When rhombohedral Ba2MnB6O12 [R-3] is calculated with r²SCAN, the largest local magnetic moment (spin contribution) is 4.600 μB.
We ran LDA on rhombohedral manganese monosulfide [R-3m] ((0001) biaxial strain, ε = +2.4%) and found that its largest local magnetic moment (spin contribution) is 3.978 μB and its orientationally averaged effective hole mass (harmonic average) is 0.260 m_0. In experiments on unstrained MnS (α, Fm-3m), the ordered moment is 5 μB (for Mn, low temperature, neutron diffraction).
We ran HSE06 on orthorhombic CrVTe4 [Imma] (external pressure of 2 GPa) and found that its largest local magnetic moment (spin contribution) is 3.177 μB.
When hexagonal Zr3V2HgPb3 [P6_3/mcm] is calculated with GGA-PBE, the largest local magnetic moment (spin contribution) is 0.770 μB.